{"formula": "LiO₃Pa", "sg": "R3c", "xc": "DFT-PBEsol", "energy of formation [eV/atom]": -3.17}
{"formula": "Cs3CaF5", "sg": "Immm", "xc": "DFT-r2SCAN", "energy of formation [eV/atom]": -3.33}
{"formula": "AuBr₂Na", "sg": "Pmmn", "xc": "DFT-HSE06", "energy of formation [eV/atom]": -0.92}
{"formula": "Ag₂F₆RhTl", "sg": "R3", "xc": "DFT-r2SCAN", "energy of formation [eV/atom]": -1.62}
{"formula": "BaLiP", "sg": "P2₁3", "xc": "r2SCAN+rVV10", "energy of formation [eV/atom]": -1.07}
{"formula": "beta-lanthanum pentaborate", "xc": "DFT-r2SCAN", "energy of formation [eV/atom]": -2.86}
{"formula": "Al₂BaBr₆Te", "sg": "P1", "xc": "r2SCAN+rVV10", "energy of formation [eV/atom]": -1.50}
{"formula": "Pd₈Pt₁₁Zn₅", "sg": "P4/mmm", "xc": "DFT-PBEsol", "energy of formation [eV/atom]": -0.29}